[AM05] monoclinic ordered AgInZrTe2.5Se0.5 (space group Pm, #6) (remark: doubtful: it includes the strain energy of another functional's geometry): ΔE_mix vs. P21/m AgInZrTe3 and P21/m AgInZrSe3 = 4.621 meV per atom